DFT results

ZnLi2GeS4 in Pc, monoclinic | r2SCAN meta-GGA | √⟨u_a²⟩ of Li at 298 K 0.144 Å | r.m.s. amplitude of vibration of lithium parallel to the b axis at 298 K 0.142 Å | r.m.s. amplitude of thermal vibration of Li along the c-axis at T = 298 K 0.141 Å | √⟨u_a²⟩ of Zn at 298 K 0.113 Å | r.m.s. amplitude of vibration of zinc parallel to the b axis at 298 K 0.112 Å | r.m.s. amplitude of thermal vibration of Zn along the c-axis at T = 298 K 0.115 Å
KAuP2 in C2/c | r2SCAN meta-GGA | absolute value of eQV_zz/h at the gold nucleus 964 MHz | frequency of the uppermost Au NQR line 482 MHz
Ti3Te in Pm-3m, cubic | r2SCAN meta-GGA (remark: The state that began with all its spins parallel has lost its moments, and lies 4.4 meV per spin above this order in r2SCAN, which is far less than parallel spins do in the model. So its spins don't follow the model, and none of these values can be relied on) | Curie-Weiss temperature θ_CW -53 K
Cr2GdLiO8 in I-4m2, tetragonal | r2SCAN with spin–orbit coupling | anisotropy constant K 0.077 MJ/m³ | magneto-crystalline anisotropy energy E_MCA 0.075 meV per magnetic atom